Calculated properties

r²SCAN gives (100) cleavage through a layer of substitutional Y on Cu sites in cubic copper in Fm-3m (Y coverage 3.92 atoms nm⁻² or 1 per 4 primitive 1×1 cells, no net cell charge, cleavage through a 1.79 Å interlayer gap) an energy per unit area to pull the two half-crystals rigidly apart by 2.2 Å of 2.724 J m⁻² and an unrelaxed cleavage energy at full separation of 3.049 J m⁻². r²SCAN predicts that (0001) cleavage through a layer of substitutional Co on Ru sites in hexagonal ruthenium in P6₃/mmc (Co coverage 3.95 atoms nm⁻² or 1 per 4 primitive 1×1 cells, no net cell charge, cleavage through a 2.13 Å interlayer gap) has an energy per unit area to pull the two half-crystals rigidly apart by 2.2 Å of 5.083 J m⁻² and an unrelaxed cleavage energy at full separation of 5.574 J m⁻².